DFT results

| formula | system | functional | remark | threshold recoil energy [eV] | recoil-threshold to frozen-atom-removal energy ratio |
|---|---|---|---|---|---|
| bare amorphous InGaZnO4 | recoil ejection of O from the surface, kick along the outward normal to the O atom, which has 1 O-Zn and 2 O-Ga bonds to the surface and lies 0.90 Å below the highest atom, 1.16 nm² cell at 0 K | r²SCAN molecular dynamics | not checked against measurements; a learned potential made the glass | 7.80 | 1.06 |
| initially bare Ge(100), with buckled dimers (p(2×2)), then modified (added HF: 6.3 per nm²) | recoil ejection of GeF2 from the surface, kick along the outward normal to the group GeF2 as a whole, which has 2 Ge-Ge bonds to the surface and whose Ge lies 3.38 Å below the highest atom, 1.28 nm² cell at 0 K | r²SCAN molecular dynamics | this method missed its lab check on differences between elements' cohesive energies; the threshold for a recoil of one of its atoms alone could be quite different | 3.83 | 1.39 |
| chlorinated monoclinic HfO2(-111), with 2.3 terminal Cl and 6.9 bridging Cl per nm² | recoil ejection of O from the surface, kick along the outward normal to the O atom, which has 3 O-Hf bonds to the surface and lies 2.20 Å below the highest atom, 1.31 nm² cell at 0 K | r²SCAN molecular dynamics | not checked against measurements; it passes close to another atom | 10.9 | 1.18 |